[r²SCAN+rVV10] K3Sr2US6 (C2/m, monoclinic): spacing between the uppermost valence band and the next one of like spin = 0.56 eV, absolute VBM↑–VBM↓ separation = 0.62 eV
[DFT-r2SCAN] Ba3AgTa2O9 (C2/m): spacing between the uppermost valence band and the next one of like spin = 0.05 eV
[r²SCAN+U] Bi2CoTiO6 (R3, rhombohedral): spacing between the uppermost valence band and the next one of like spin = 0.10 eV
[DFT-r2SCAN] Li2AgSnF8 (Cmmm): spacing between the uppermost valence band and the next one of like spin = 0.26 eV
[r²SCAN+rVV10] NaRuH2Cl8 (C2/m, monoclinic): spacing between the uppermost valence band and the next one of like spin = 0.06 eV
[r²SCAN+U] LiIn2TiCl6 (P-1, triclinic): spacing between the uppermost valence band and the next one of like spin = 0.53 eV
[r²SCAN+rVV10] Cs2NiCrSe4 (C2/c): spacing between the uppermost valence band and the next one of like spin = 0.01 eV
[r²SCAN+rVV10] In2PaBr6 (P2_1/c, monoclinic): spacing between the uppermost valence band and the next one of like spin = 0.00 eV, absolute VBM↑–VBM↓ separation = 1.32 eV
[r²SCAN+U] Tutton salt Cs2Mn(SO4)2·6H2O: spacing between the uppermost valence band and the next one of like spin = 0.00 eV, absolute VBM↑–VBM↓ separation = 1.28 eV
[DFT-r2SCAN] GdCuO3 (Pnma): spacing between the uppermost valence band and the next one of like spin = 0.00 eV
[DFT-r2SCAN] Cs3HgF6 (P2_1/c, monoclinic): spacing between the uppermost valence band and the next one of like spin = 0.00 eV
[DFT-r2SCAN] CuCo4FeSe8 (F-43m, cubic): spacing between the uppermost valence band and the next one of like spin = 0.00 eV
[DFT-r2SCAN] RuO(SO4) (C2/c, monoclinic): spacing between the uppermost valence band and the next one of like spin = 0.00 eV
[DFT-r2SCAN] Li3Bi2NpSe6 (C2/m, monoclinic): spacing between the uppermost valence band and the next one of like spin = 0.09 eV
[DFT-r2SCAN] Am2ReO5 (I4/m, tetragonal): spacing between the uppermost valence band and the next one of like spin = 0.00 eV
[r²SCAN+U] Rb3PbNi2F9 (P-3m1): spacing between the uppermost valence band and the next one of like spin = 0.64 eV